First-principles data

Within SOGGA, NbV2Mo [#5] is found to have an electronic density of states near the Fermi level (within about 0.4 eV) of 1.183 states/eV per atom and an alloy formation enthalpy from the Immm parent compounds V3Mo and Nb3Mo of 44.77 meV atom⁻¹. Sr2NiCuSb2 [#187] ((0001) plane strained biaxially by +1.2%) was studied in HSE06, where its softest optical mode frequency at q = 0 (negative if unstable) equals 60.78 1/cm. Within PBE0, AlB2N3 [P3m1] is found to have a calculated E_gap of 5.13 eV. Within PBEsol, CaInP [#156] is found to have an average electron effective mass of 0.30 m0. Within BEEF-vdW, V4InZnC2 [#187] is found to have an electronic density of states near the Fermi level (within about 0.2 eV) of 0.542 states/eV per atom. Within PBEsol, Pb3Zr2SnO9 [#156] is found to have a hole effective mass mh* harmonically averaged over directions of 0.924 m0, a G_Hill of 53.97 GPa, a VRH-averaged elastic modulus E of 142.6 GPa, an elastic tensor component C11 of 237.6 GPa and an elastic tensor component C12 of 101.4 GPa. Within optB88-vdW, MgLu2O4 [Cmce] (remark: doubtful: it includes the strain energy of another functional's geometry) is found to have a formation energy from the elements of -3.47 eV per atom. Zr3PtCu2Al3 [#189] was studied in MACE-MPA-0 (machine-learned potential), where its softest optical mode frequency at q = 0 (negative if unstable) equals 94.26 1/cm.